{"formula": "a free-standing (001) film of 6 cation layers cut from tetragonal (P42/nmc) Hf0.5Zr0.5O2", "case": "indexed on a 3.6 × 3.6 × 5.2 Å cell, Hf and Zr in alternate planes, with 4 H2O taken up on each face per 26 Å² cell", "xc": "r2SCAN+rVV10", "remark": "not checked against measurements; the film left that phase as it relaxed, and what it became depends on the search", "excess normal force per unit width per face along the 5.06 Å cell edge (positive in tension) [N/m]": 0.32, "half the slab's total excess 2D stress perpendicular to the 5.06 Å lattice vector (tensile positive) [N/m]": -0.98, "absolute in-plane excess shear stress per surface parallel to the 5.06 Å cell edge [N/m]": 0.52}
{"formula": "substrate-free ZrO2 film with a thickness of 16 cation layers, cut parallel to the (101) plane of the polar Pca21 crystal", "case": "polar axis [001], no adsorbates, faces labeled by the initial (as-cut) polarization direction", "xc": "r2SCAN+rVV10", "remark": "not checked against measurements; the film left that phase as it relaxed, and what it became depends on the search", "excess normal force per unit width per face along the 5.06 Å cell edge (positive in tension) [N/m]": -4.75, "half the slab's total excess 2D stress perpendicular to the 5.06 Å lattice vector (tensile positive) [N/m]": 4.81, "absolute in-plane excess shear stress per surface parallel to the 5.06 Å cell edge [N/m]": 0.06}